Calculated properties

| Crystal | Case | Method | S² expectation value at an internuclear distance of 0.25 Å | S² expectation value at an internuclear distance of 0.3 Å | S² expectation value at an internuclear distance of 0.35 Å | S² expectation value at an internuclear distance of 0.4 Å | S² expectation value at an internuclear distance of 0.45 Å | S² expectation value at an internuclear distance of 0.5 Å |
|---|---|---|---|---|---|---|---|---|
| an isolated pair of neutral Si and In atoms | lowest electronic state found, spin-unrestricted | scalar-relativistic r2SCAN | 0.75 | 3.76 | 0.75 | 0.75 | 0.75 | 0.75 |